ZrSn2O4 (P4/nmm); r²SCAN+rVV10; incompressibility 73 GPa
K2MgPb (Cmcm); G₀W₀@HSE06 with spin-orbit coupling; E_inv (G0W0, negative for inverted bands) 0.23 eV; energy margin of the topological classification (G0W0) 0.23 eV; persistent inversion energy in the single-shot GW approximation 0.23 eV
monoclinic NaReSiO₆ (P2/c); DFT-r2SCAN; total magnetic moment per atom 0.00 Bohr magnetons per atom
orthorhombic Fr₂Te (Pnma); r²SCAN+rVV10; formation enthalpy -1.18 eV/atom
cubic Cs₃BiTe₃ (P2₁3); r²SCAN+rVV10; volume 49.1 Å3/atom
trigonal PbSi₆ (P3̄m1); DFT-r2SCAN; volume 21.9 Å3/atom
tetragonal LaFeSiH (P4/nmm); DFT-PBEsol; shear modulus μ 57 GPa; tensile modulus 142 GPa
monoclinic SiAs₂Se₅ (C2); r²SCAN+rVV10; formation enthalpy -0.21 eV/atom
TlPb2BiO4 (Cmm2); AMSET (on r²SCAN's bands); electron mobility (μ_e) of the cell's absorber 96.1 cm²/(V s); hole mobility (μ_h) of the cell's absorber 9.7 cm²/(V s)
triclinic TiW₂O₇ (P1̄); r²SCAN+U+rVV10; total magnetic moment per atom 0.00 Bohr magnetons per atom
orthorhombic GeS₂; r²SCAN+rVV10; computed direct gap E_g^dir 2.82 eV
hexagonal Zr₂FeN (P6₃/mmc), double counting: fixed, bands: r2scan, kelvin: 600; r²SCAN+DMFT at 600 K with a fixed double counting; magnetic-ion PDOS normalized to the total DOS at the poorer DMFT gap edge (0 when the gap is absent or determined by a wide band) 0.00 %